We ran PBEsol on HSE06 geometries on Zr on Ga's site in zinc-blende GaAs (F-43m) (charge 0, spin 1/2, about D2 symmetry, nucleus: As with 3 Ga at 2.44 to 2.45 Å and 1 Zr at 2.61 Å, 2.61 Å from the atom with the most spin, mean of 4 alike) (remark: the isotropic part lacks core polarization; in a test radical the isotropic part was over 25% off the all-electron value) and found that its A_iso(⁷⁵As) is -33.8 MHz and its ⁷⁵As dipolar hyperfine coupling A_dip (A∥ = A_iso + 2A_dip) is -2.15 MHz.